ordered Cd1.5Zn6.5OS7 in P-4m2 | r²SCAN | total magnetic moment per atom: 0.00 μ_B/atom
AlHf4C3 in P63/mmc | r²SCAN | total magnetic moment per atom: 0.00 μ_B/atom
WC-type RuB | r²SCAN | total magnetic moment per atom: 0.00 μ_B/atom
Ir3MgEr2 in P4/mmm | r²SCAN (remark: 4f moments left out) | total magnetic moment per atom: 0.00 μ_B/atom
BeZrSi in P63/mmc | r²SCAN | total magnetic moment per atom: 0.00 μ_B/atom
In2TeO6 in P42/mnm | r²SCAN | total magnetic moment per atom: 0.00 μ_B/atom
Co2YSi2 in I4/mmm | r²SCAN | total magnetic moment per atom: 0.00 μ_B/atom
LaErIr2 in P4/mmm | GGA-PBEsol (remark: 4f moments left out) | total magnetic moment per atom: 0.00 μ_B/atom
Bi13Sc26Na in I4/mmm | r²SCAN+rVV10 (remark: the magnetic order is undecided) | total magnetic moment per atom: 0.25 μ_B/atom
ScZrTiReOs2 in P4mm | r²SCAN (remark: the magnetic order is undecided) | total magnetic moment per atom: 0.05 μ_B/atom
Rh2Fe5Mn in Pn-3m | r²SCAN | total magnetic moment per atom: 2.50 μ_B/atom
ordered In0.75Ga0.25N in I-42m | r²SCAN | total magnetic moment per atom: 0.00 μ_B/atom
Be4PtIr in F222 | r²SCAN | total magnetic moment per atom: 0.00 μ_B/atom
orthorhombic MgGeN2 in Pna21 | r²SCAN | total magnetic moment per atom: 0.00 μ_B/atom
Heusler AlTaNi2 | r²SCAN | total magnetic moment per atom: 0.00 μ_B/atom
PbYTaO6 in P2/c | r²SCAN | total magnetic moment per atom: 0.00 μ_B/atom
Mo4V4Ti3ScB8C4 in Cmmm | r²SCAN | total magnetic moment per atom: 0.00 μ_B/atom
Nb2PS in Pmm2 | r²SCAN | total magnetic moment per atom: 0.00 μ_B/atom
ZrLa2K2O6 in Cmcm | r²SCAN | total magnetic moment per atom: 0.00 μ_B/atom
IrMgY in P-62m | r²SCAN | total magnetic moment per atom: 0.00 μ_B/atom
Cr in Pm-3n | r²SCAN | total magnetic moment per atom: 0.00 μ_B/atom
Co2DySi2 in I4/mmm | r²SCAN (remark: 4f moments left out) | total magnetic moment per atom: 0.00 μ_B/atom
Y6CaTe8 in Fm-3m | r²SCAN+rVV10 | total magnetic moment per atom: 0.00 μ_B/atom
Heusler AlZrCo2 | r²SCAN | total magnetic moment per atom: 0.00 μ_B/atom [experiment: saturation moment per atom = 0.152 μB (L2_1)]